{"formula": "Tl2CaPaTe4", "sg": "P2/m", "xc": "r2SCAN+rVV10", "6s-projected electron count per Tl site in the occupied bands": 1.9, "occupied Tl 6s band centre relative to the VBM [eV]": -5.64, "6p-projected electron count per Tl site in the occupied bands": 1.0, "6d-projected electron count per Pa site in the occupied bands": 2.6, "5f-projected electron count per Pa site in the occupied bands": 1.8, "occupied Pa 5f band centre relative to the VBM [eV]": -1.30}
{"formula": "SrAlP2O8", "sg": "P-3m1", "xc": "r²SCAN", "3p-projected electron count per Al site in the occupied bands": 0.7, "centre of gravity of the occupied Al 3p states with respect to the Fermi energy [eV]": -6.10, "3p-projected electron count per P site in the occupied bands": 1.0, "centre of gravity of the occupied P 3p states with respect to the Fermi energy [eV]": -5.10, "2p-projected electron count per O site in the occupied bands": 5.0, "centre of gravity of the occupied O 2p states with respect to the Fermi energy [eV]": -2.84}
{"formula": "Ba2YNbO6", "sg": "Pn-3", "xc": "r²SCAN", "5p-projected electron count per Ba site in the occupied bands": 5.9, "occupied Ba 5p band centre relative to the VBM [eV]": -10.81, "4d-projected electron count per Y site in the occupied bands": 1.3, "occupied Y 4d band centre relative to the VBM [eV]": -2.35, "4d-projected electron count per Nb site in the occupied bands": 2.6, "occupied Nb 4d band centre relative to the VBM [eV]": -3.21}
{"formula": "Tl5PSe4Br2", "sg": "Amm2", "xc": "r2SCAN+rVV10", "4p-projected electron count per Br site in the occupied bands": 5.4, "occupied Br 4p band centre relative to the VBM [eV]": -2.37}
{"formula": "RbNaNiAs2 (rubidium sodium nickel arsenide)", "sg": "Cmcm", "xc": "r²SCAN", "4p-projected electron count per Rb site in the occupied bands": 6.0, "occupied Rb 4p band centre relative to the VBM [eV]": -12.44, "3d-projected electron count per Ni site in the occupied bands": 8.9, "occupied Ni 3d band centre relative to the VBM [eV]": -1.59, "4s-projected electron count per As site in the occupied bands": 1.7, "occupied As 4s band centre relative to the VBM [eV]": -11.06}
{"formula": "Cs2AgCrS4 (cesium silver chromium sulfide)", "sg": "Fddd", "xc": "r2SCAN+rVV10", "3p-projected electron count per S site in the occupied bands": 4.7, "centre of gravity of the occupied S 3p states with respect to the Fermi energy [eV]": -2.74}
{"formula": "Ba2YbB2O6Cl", "sg": "P2_1/m", "xc": "r²SCAN", "5p-projected electron count per Ba site in the occupied bands": 5.9, "occupied Ba 5p band centre relative to the VBM [eV]": -10.99, "5d-projected electron count per Yb site in the occupied bands": 1.2, "occupied Yb 5d band centre relative to the VBM [eV]": -3.57, "4f-projected electron count per Yb site in the occupied bands": 13, "occupied Yb 4f band centre relative to the VBM [eV]": -1.27}
{"formula": "BiAlO3 (bismuth aluminum oxide)", "sg": "Pnma", "xc": "r²SCAN", "2p-projected electron count per O site in the occupied bands": 5.1, "occupied O 2p band centre relative to the VBM [eV]": -3.08}
{"formula": "MgVPt6", "sg": "P4/mmm", "xc": "r²SCAN", "3d-projected electron count per V site in the occupied bands": 3.7, "centre of gravity of the occupied V 3d states with respect to the Fermi energy [eV]": -2.38, "5d-projected electron count per Pt site in the occupied bands": 9.0, "centre of gravity of the occupied Pt 5d states with respect to the Fermi energy [eV]": -3.65}
{"formula": "intermetallic HfIn2", "sg": "Cmcm", "xc": "r²SCAN", "5d-projected electron count per Hf site in the occupied bands": 3.1, "centre of gravity of the occupied Hf 5d states with respect to the Fermi energy [eV]": -1.79, "5s-projected electron count per In site in the occupied bands": 1.0, "centre of gravity of the occupied In 5s states with respect to the Fermi energy [eV]": -5.67, "5p-projected electron count per In site in the occupied bands": 2.1, "centre of gravity of the occupied In 5p states with respect to the Fermi energy [eV]": -3.17}
{"formula": "La2PdRhO6 (lanthanum palladium rhodium oxide)", "sg": "C2/m", "xc": "r²SCAN", "5d-projected electron count per La site in the occupied bands": 1.1, "occupied La 5d band centre relative to the VBM [eV]": -3.33, "4f-projected electron count per La site in the occupied bands": 0.2, "occupied La 4f band centre relative to the VBM [eV]": -2.44, "4d-projected electron count per Pd site in the occupied bands": 8.5, "occupied Pd 4d band centre relative to the VBM [eV]": -2.46}
{"formula": "Sr2BiZnO5", "sg": "Cmc21", "xc": "r²SCAN", "2p-projected electron count per O site in the occupied bands": 5.2, "centre of gravity of the occupied O 2p states with respect to the Fermi energy [eV]": -3.00}